Calculated properties

GGA-PBEsol predicts that NbSiO<sub>4</sub> in Cmmm (at 3 GPa) has an electronic density of states near the Fermi level (within about 0.2 eV) of 0.206 states/eV per atom.